At the harmonic transition-state theory on optB88-vdW//rev-vdW-DF2 level, the reaction CH3* → CH2* + H* on Si-terminated tetragonal WSi2(112) precovered with 4.8 CH3 per nm² (slab cell with a surface area of 1.24 nm²) (remark: the same calculation in rev-vdW-DF2 missed its lab check on clean surfaces' barriers; the surface itself rearranges) shows a log10 of the forward rate coefficient in s⁻¹ at 200 °C of 8.1, a log10 of the forward rate coefficient in s⁻¹ at 300 °C of 8.9, a log10 of the forward rate coefficient in s⁻¹ at 400 °C of 9.5 and a log10 of the backward rate constant in site⁻¹ s⁻¹ at 300 °C and unit coverages of 6.1.